Calculated properties

* ordered Rb1.5Na1.5As in R-3m, No. 166: SevenNet-l3i5 (machine-learned potential) elastic constant C44 6.41 GPa, highest zone-centre vibration of the computed cell 251.6 cm⁻¹, Poisson's ratio (Hill average) 0.326, longitudinal speed of sound in a polycrystal 2.742 km/s, transverse speed of sound in a polycrystal 1.394 km/s, elastic Debye temperature 137.4 K
* Ca1 Cu1 Ge1 Si2 in I4mm, No. 107: PET-OMat-S (machine-learned potential) elastic constant C44 33.67 GPa, Poisson's ratio (Hill average) 0.378
* Ag1 Au1 Mg1 Zr1 in F-43m, No. 216: DFT-HSE06 elastic constant C44 59.86 GPa, Poisson's ratio (Hill average) 0.337, longitudinal speed of sound in a polycrystal 4.213 km/s, transverse speed of sound in a polycrystal 2.089 km/s, elastic Debye temperature 262.5 K
* Mo2 Ti1 V1 in F-43m, No. 216: DFT-PBEsol elastic constant C44 47.35 GPa, Drude plasma energy (mean over directions) 7.369 eV, resistivity times mean free path, ρλ (mean over directions) 4.801 10⁻¹⁶ Ω m², Poisson's ratio (Hill average) 0.368, longitudinal speed of sound in a polycrystal 5.989 km/s, transverse speed of sound in a polycrystal 2.734 km/s
* Ba1 Cu2 In1 in R-3m, No. 166: PET-OMat-S (machine-learned potential) elastic constant C44 9.36 GPa, Poisson's ratio (Hill average) 0.347, longitudinal speed of sound in a polycrystal 3.217 km/s, transverse speed of sound in a polycrystal 1.556 km/s, elastic Debye temperature 177.3 K
* Fe2 Y1 Zn1 in R3m, No. 160: PET-OMat-S (machine-learned potential) elastic constant C44 31.10 GPa, Poisson's ratio (Hill average) 0.290, longitudinal speed of sound in a polycrystal 4.476 km/s, transverse speed of sound in a polycrystal 2.433 km/s, elastic Debye temperature 312.7 K
* Ca1 Rh2 Y1 in P4/mmm, No. 123: DFT-PBEsol elastic constant C44 37.34 GPa, Drude plasma energy (mean over directions) 5.665 eV, Drude plasma energy (in the basal plane) 5.744 eV, Drude plasma energy (along c) 5.503 eV, resistivity times mean free path, ρλ (mean over directions) 12.48 10⁻¹⁶ Ω m², resistivity times mean free path, ρλ (in the basal plane) 12.09 10⁻¹⁶ Ω m²
* TiSn3C4 in P3m1: PET-OMAD-S (machine-learned potential) elastic constant C44 48.63 GPa, Poisson's ratio (Hill average) 0.293, longitudinal speed of sound in a polycrystal 6.039 km/s, transverse speed of sound in a polycrystal 3.268 km/s, elastic Debye temperature 438.7 K